Simulation summary

r2SCAN molecular dynamics predicts that the recoil ejection of Hf from the surface of clean m-HfO$_{2}$(-111) (Hf held by 6 Hf-O bonds to the surface, 0.91 Å below the outermost atom, knocked at 25° to the outward normal with a random open azimuth, 28.91 eV recoil, single trajectory, 1.31 nm² slab cell, 0 K) (remark: may be off, as the trajectory didn't conserve energy well) has a change in potential energy ΔU at t = 94.41 fs of 14.78 eV, a change in potential energy ΔU at t = 120 fs of 15.14 eV, a change in potential energy ΔU at t = 152.74 fs of 15.74 eV, a change in potential energy ΔU at t = 186.73 fs of 17.94 eV, a change in potential energy ΔU at t = 218.57 fs of 18.72 eV and a change in potential energy ΔU at t = 260.73 fs of 19.95 eV.